First-principles data

At the hybrid DFT (HSE06) level, K2TlGaF6 in R-3 shows a cell length a of 6.441 angstrom and a unit cell dimension c of 14.85 angstrom. According to DFT (r2SCAN), Co3Ga2Al in P4/mmm has a cell length a of 2.839 angstrom, a unit cell dimension c of 8.498 angstrom, a ρ_calc of 8.320 g/cm^3, a mean nearest-neighbor separation of 2.455 angstrom and a shortest interatomic contact of 2.453 angstrom. At the DFT (r2SCAN) level, Fe2SnBiO6 in R3 (remark: not the ground state) shows a cell length a of 5.452 angstrom and a unit cell dimension c of 14.25 angstrom. At the DFT (r2SCAN) level, the Au_{Pt} defect in Pt₂In₃ in P-3m1, #164 (1 out of 18) shows a cell length a of 4.590 angstrom, a unit cell dimension c of 5.547 angstrom, a mean distance between the dopant and its 11 nearest neighbours of 2.958 angstrom and a relative change in volume per atom of 0.516 %. At the DFT (r2SCAN) level, K2MgSnTe4 in I-42m shows a cell length a of 8.735 angstrom, a unit cell dimension c of 7.321 angstrom, a ρ_calc of 4.350 g/cm^3, a mean nearest-neighbor separation of 3.007 angstrom and a mean separation ⟨d⟩ between potassium and its 10 closest neighbors of 3.704 angstrom. At the DFT (r2SCAN) level, Mg₈Rh₂Au in P-1, #2 shows a cell length a of 4.436 angstrom, a b-axis length of 6.697 angstrom and a unit cell dimension c of 7.570 angstrom. At the DFT (r2SCAN) level, ordered AlAs₀.₆Sb₀.₄ in Cm, #8 shows a cell length a of 13.76 angstrom, a b-axis length of 4.156 angstrom and a unit cell dimension c of 10.19 angstrom. At the r²SCAN+D3(BJ) level, the As_{Se} defect (site 1 of 3) in ordered GaSe₀.₃₇₅S₀.₆₂₅ in P1, #1 (1 out of 6) shows a cell length a of 3.649 angstrom, a b-axis length of 6.324 angstrom, a unit cell dimension c of 16.01 angstrom, a mean distance between the dopant and its 3 nearest neighbours of 2.406 angstrom and a relative change in volume per atom of -0.961 %. At the r²SCAN+D3(BJ) level, Hf₃TiS₂Se₆ in P3m1, #156 shows a cell length a of 3.675 angstrom and a unit cell dimension c of 24.31 angstrom. At the DFT (r2SCAN) level, the Mn_{Mo} defect in Ti₂Mo₂Rh in I4/mmm, #139 (1 out of 10) shows a cell length a of 3.102 angstrom, a unit cell dimension c of 15.67 angstrom, a mean distance between the dopant and its 8 nearest neighbours of 2.659 angstrom and a relative change in volume per atom of -1.273 %. According to DFT (PBEsol), a (11-20)-oriented film of SrAgCu (thickness t ≈ 11 Å) has a cell length a of 4.064 angstrom, a b-axis length of 7.746 angstrom, a mean nearest-neighbor separation of 2.764 angstrom and a distance between the outermost atomic planes of 8.958 angstrom. According to DFT (r2SCAN), RhAg₃Zn₄ in P4/mmm, #123 has a cell length a of 3.066 angstrom, a unit cell dimension c of 12.70 angstrom, a ρ_calc of 9.570 g/cm^3, a mean nearest-neighbor separation of 2.666 angstrom and a shortest interatomic contact of 2.578 angstrom.